Computed values

Calculations on gaseous GaMe(OH)2 (name: dihydroxo(methyl)gallium) with PBE0-D3(BJ)//ωB97X-D3(BJ) (remark: not checked against measurements) yield a vertical IP of 10.65 eV, an AIE of 9.91 eV, an EA (adiabatic) of 0.19 eV and a vertical detachment energy of the anion of 1.20 eV.
Calculations on the gas-phase reaction BCl2(OMe) → BCl2 + OMe with a collision-limit estimate on ωB97M-V//PBE0-D3(BJ) (remark: not checked against measurements) yield a log10 of an upper bound on the high-pressure rate constant in s⁻¹ at 200 °C of -43.9, a log10 of an upper bound on the high-pressure rate constant in s⁻¹ at 300 °C of -33.0 and a log10 of an upper bound on the high-pressure rate constant in s⁻¹ at 400 °C of -25.3.
With r²SCAN ΔSCF on r²SCAN+rVV10 geometries, we obtain for a C atom (in CH3; bonded to 3 H, and to Zn of the surface) of reacted GaMe3 (split into C2H6Ga (on O) and CH3 (on Zn)) on hydroxylated (0001) surface of wurtzite ZnO with 5.6 bridging OH groups per nm² (surface concentration Γ = 0.92 nm⁻²) (remark: its lab check passed, but had no case like this; the slab has an unscreened polarization field; the slab's own field lowers the top's lines by roughly 0.2 eV against the substrate's; other products may be lower) a binding energy Eb of the carbon 1s level with respect to the vacuum level of the surface without adsorbates (calibrated to one measured line) of 286.53 eV.
With a collision-limit estimate on PBE0-D3(BJ), we obtain for the gas-phase reaction AlCl3(AsH3) → AlCl3 + AsH3 (remark: not checked against measurements) a log10 of an upper bound on the high-pressure rate constant in s⁻¹ at 200 °C of 9.5, a log10 of an upper bound on the high-pressure rate constant in s⁻¹ at 300 °C of 10.8 and a log10 of an upper bound on the high-pressure rate constant in s⁻¹ at 400 °C of 11.8.
Calculations on the gas-phase reaction GaMe2(OEt) → GaMe2 + OEt with PBE0-D3(BJ) yield an initial-state Ga-O bond length for the ligand that is lost of 1.793 Å, a total bond order to the leaving ligand (Wiberg-Mayer analysis) of 0.85, a relaxed force constant of the cleaved bond, before cleavage of 340 N/m, a Bader fragment charge of the leaving ligand before dissociation of -0.67 e and an unrelaxed electronic dissociation energy of 406 kJ mol⁻¹.
Calculations on a near-interface V_O at the cation-terminated In0.5Ga0.5As(001)/Al2O3 interface (0.0 Å into the amorphous Al2O3 from interface 2, the lower cation-terminated (001) face of In0.5Ga0.5As against Al2O3, at a site bonded to 1 Al + 1 Ga + 1 In) with r²SCAN (remark: one site in one model; one charge is only metastable; not converged with the cell's size; a lower structure may be missing; the same calculation in HSE06 missed its lab check) yield a thermodynamic charge transition level ε(+2/0) referenced to the In0.5Ga0.5As valence band maximum of 0.75 eV.
With GGA-PBEsol, we obtain for the band of the Si-H stretch of SiH bonded to three Si (the lower in wavenumber of 2 such; one mode per cell) at the reacting site after the step Si-H* + SiMe3(NMe2) → Si-SiMe3* + HNMe2 on H-terminated Si(110) (one H per surface Si atom) (simulation cell of 1.3 nm²) (remark: not checked against measurements; the product may have lower forms) an IR intensity per cell with the field normal to the surface of 4.2 km/mol.
Calculations on antipolar orthorhombic (Pbca) ZrO2 with Ti on 6.25% of the cation sites (clamped to the polar phase's (001) plane at +1% biaxial strain, in its own lowest orientation, one quasi-random Zr30Ti2O64 cell) with HSE06 on r²SCAN+rVV10 geometries (remark: not checked against measurements) yield a calculated electronic band gap (counting any defect levels) of 4.63 eV.
Calculations on a Ga atom (neighbours O at 1.85, 1.86 and 1.91 Å; H at 1.58 Å; nearest metal In at 2.99 Å; 1.58 Å from the defect) at an O vacancy holding two H (charge +1; as one H on metal and a hydroxyl; the missing O was bonded to 2 In and 1 Ga; nearest metals Ga at 1.9 Å, In at 2.4 Å, In at 2.5 Å, Zn at 3.2 Å and Zn at 3.7 Å) in amorphous In-Ga-Zn-O (In:Ga:Zn = 5:1:6) with HSE06 on r²SCAN geometries (remark: not checked against measurements; a learned potential made the glass; this method's Ga and In couplings were 30 to 70% too small in two measured radicals; the isotropic part lacks core polarization; this form is never the stable one in HSE06) yield a Fermi contact term of the ⁶⁹Ga nucleus of 221 MHz, a ⁶⁹Ga principal hyperfine coupling (smallest in magnitude) of 211 MHz, an intermediate-magnitude principal value of the ⁶⁹Ga hyperfine tensor of 212 MHz and a principal ⁶⁹Ga hyperfine coupling constant of largest magnitude of 240 MHz.
Calculations on ZrO2:Sr (Pca2₁, 3.12% cation-site substitution, 1.56% of O sites vacant for charge balance) ((111) film, -2% biaxial strain, Zr31SrO63 SQS cell, single domain, axis 1 = long axis, axis 3 ∥ P (fluorite reference)) with GGA-PBEsol (remark: not checked against measurements) yield an elastic stiffness coefficient c44 (Voigt notation) of 81 GPa, an elastic stiffness coefficient c55 (Voigt notation) of 84 GPa and an elastic stiffness coefficient c66 (Voigt notation) of 114 GPa.
Calculations on monoclinic (P21/c) ZrO2 with Ba on 6.25% of the cation sites and Mo on 6.25% of the cation sites (stress-free, one quasi-random Zr28Ba2Mo2O64 cell) with r²SCAN+rVV10 (remark: the monoclinic phase is strongly distorted) yield an average Bader charge of Ba of 1.55 e, an average Bader charge of Zr of 2.68 e, an average Bader charge of Mo of 2.87 e and an average Bader charge of O of -1.31 e.
With transition-state theory on r²SCAN+rVV10, we obtain for the reaction Si-CH3 + NH3 → Si-NH2 + CH4 of one molecule with one Si-CH3 bond in methylated silica glass (SiCOH) with three Si atoms for every two methyl groups (simulation cell Si27C18O45H54) (a single 1.83 Å bond, picked for its low product energy, between the attacked Si (bound to 3 O, 1 C) and the leaving C (bound to 3 H, 1 Si, angles to the bond 110°, 111°, 113°)) (remark: not checked against measurements; the glass is a bond-switching model; may be several orders of magnitude too high; no tunnelling or back reaction) an intrinsic rate constant at 25 °C with the molecule in place at the bond (log10 of the value in s⁻¹) of -23.5 and a log10(r/s⁻¹) for the per-bond rate r at 25 °C and an equilibrium gas pressure of 1 bar of -26.7.
With transition-state theory on HSE06-D3(BJ)//r²SCAN+rVV10, we obtain for the reaction N-H* + Si2Cl6 → N-Si(SiCl3)Cl2* + HCl on amorphous Si3N4 with 4.3 NH2 and 4.3 NH per nm² (1.16 nm² cell, gas at 10 Pa) (remark: not checked against measurements; its edge-sharing tetrahedra may be unusually reactive; one patch of a glass that a learned potential made; the adsorbed by-product has given its proton to another atom; the slab has a lower form) an Arrhenius desorption energy E_des of the gaseous product, T = 250 °C of 0.76 eV and a base-10 logarithm of the product desorption rate constant in s⁻¹ at 250 °C of 9.2.
With rev-vdW-DF2, we obtain for an ordered monolayer of the phosphonic acid C12H24F3O3P (R-PO(OH)2 → RPO3H* + H*, R = 12,12,12-trifluorododecyl, H* on a surface anion) on adsorbate-free monoclinic WO3(001) surface (grafting density 1.84 molecules/nm², 1 per simulation cell) (remark: this kind of calculation missed its lab check; such changes were mostly too negative; protons moved, so the layer isn't quite the equation's product) a work function shift ΔΦ on coating (vacuum-level step, excluding band bending) of -0.96 eV.
With r²SCAN on r²SCAN+rVV10 geometries, we obtain for a C atom (bonded to H, C and S; one of 2 alike) of intact adsorbed thiophene on pristine copper (111) substrate (surface concentration Γ = 1.14 nm⁻²) a net Bader charge of the carbon atom in the ground state of -0.38 e, a Q_Bader of C (final state, incl. core-hole charge) of -1.30 e and an increase in the adsorbate's Bader electron population with the core hole (an overestimate of the charge transfer) of 0.77.
Calculations on a Ga atom (bonded to 4 O; 3.16 Å from the defect) at an O vacancy holding two H (charge +2; as one H on metal and a hydroxyl; the missing O was bonded to 3 Ga; nearest metals Ga at 1.6 Å, Ga at 2.0 Å, Ga at 2.3 Å, Zn at 3.1 Å and Ga at 3.2 Å) in a-GaZnO (Ga:Zn = 2:1) with r²SCAN (remark: not checked against measurements; a learned potential made the glass; without the cell's charged background, about 0.2 eV higher per unit of positive charge; with the core hole its sign may differ) yield a Ga 1s binding energy shift in the initial-state approximation, relative to the Ga mean in the pristine film of 0.05 eV and an initial-state gallium 1s core-electron binding energy minus that of the same atom without the defect of 0.03 eV.
Calculations on the surface reaction Al(acac)(ads) → Al(ads) + acac(ads) on Ru(10-15) (acac: acetylacetonate) with RPBE//rev-vdW-DF2 (remark: this method puts whole depositions too far uphill) yield a ΔE of reaction with adsorbates at infinite separation of 0.33 eV.
With ωB97M-V//ωB97X-D3(BJ), we obtain for the gas-phase bond fission of PbOCl2 yielding PbOCl + Cl (remark: not checked against measurements) a bond dissociation energy (BDE) at 0 K of 1.56 eV.
With r²SCAN, we obtain for monoclinic (P21/c) ZrO2 with Ni on 3.12% of the cation sites and compensating vacancies on 1.56% of the O sites (stress-free, one quasi-random Zr31NiO63 cell) (remark: not checked against measurements) a mean high-frequency relative permittivity of 4.82.
With optB86b-vdW, we obtain for a 5-layer stack of BN in Ab Ca Ac Ca Ac stacking (sites lettered from the bottom, anions in capitals) (remark: not checked against measurements) an a (fixed at the monolayer value) of 2.510 Å, an interlayer adhesion energy per interface of 25.43 meV/Å^2, an electrostatic potential jump from the vacuum below to the vacuum above of -143.3 mV and a perpendicular 2D polarization P⊥ (positive from bottom to top) of -1.269 pC/m.
Calculations on the gas-phase dissociative electron attachment e⁻ + TaCl4(OEt) → TaCl4⁻ + OEt with r²SCAN-D4//ωB97X-D3(BJ) (remark: not checked against measurements; a ground state's spin is unsure; a structure keeps a stray imaginary mode) yield a reaction threshold energy from thermochemistry at 0 K of 2.33 eV.
With HISS, we obtain for a Si dangling bond (backed by two Si and one O) near the interface of SiO2 on Si(001) under 1.5% biaxial tension (0.8 angstroms inside the silicon from interface 2) (remark: one site in one model; the same calculation in HSE06 failed its lab check) an E(+1/0) − EV, with EV of Si of 0.57 eV.
With r²SCAN, we obtain for Mg on Hf's site in HfZrO4 (Pc) (net spin 1 μB at charge +1 and 0 μB at charge 0, in a metastable form at charge 0) (remark: the same atoms are lower as another defect) a mass-weighted displacement ΔQ between charge states +1 and 0 of 2.41 amu^½ Å and a peak atomic displacement for the +1/0 charge-state pair of 0.21 Å.
Calculations on the H_{i}-Hf_{Si} complex in alpha-quartz silica (P3_221) (charge 0, spin 1/2, about C1 symmetry, nucleus: O with 1 Si at 1.60 Å and 1 Hf at 1.92 Å, 2.3 Å from the atom with the most spin) with HSE06 (remark: this charge is never the stable one) yield an a_iso(¹⁷O) of -40.3 MHz, an anisotropic part b of the ¹⁷O hyperfine interaction (A∥ = a_iso + 2b) of -6.49 MHz, a CQ(¹⁷O) of -2.90 MHz, an asymmetry parameter of the electric-field-gradient (EFG) tensor of 0.11, a local spin population from Voronoi analysis of 0.038 electrons and a local s-channel spin population (PAW-sphere projection) of 0.005 electrons.